r²SCAN molecular dynamics run on initially bare TiN(100), then modified (N replaced by 3 F: 5.6 per nm²), recoil ejection of F from the surface, kick along the outward normal to the F atom, which has 1 F-Ti bond to the surface and lies 0.02 Å below the highest atom, 0.71 nm² cell at 0 K (remark: not checked against measurements; the fragment may still share charge with the slab where its flight was stopped) finished: outward kinetic energy of the emitted fluorine atom far from the surface, estimated for a recoil of 8.328 eV = 0.25 eV
r²SCAN molecular dynamics run on F-substituted H:Si(100)-(2×1) (5.1 F/nm² replacing H, originally one H per dimer atom), recoil ejection of F from the surface, kick along the outward normal to the F atom, which has 1 F-Si bond to the surface and is outermost, 1.18 nm² cell at 0 K (remark: not checked against measurements) finished: outward kinetic energy of the emitted fluorine atom far from the surface, estimated for a recoil of 6.846 eV = 0.17 eV, outward kinetic energy of the emitted fluorine atom far from the surface, estimated for a recoil of 8.34 eV = 1.96 eV